Simulation summary

Cd3Ru2O9 in #2 by DFT (r2SCAN) → shear modulus 24 GPa, Young's modulus 65 GPa
CaIn2Bi2 in P63/mmc by r²SCAN+rVV10 → formation energy -0.4 eV per atom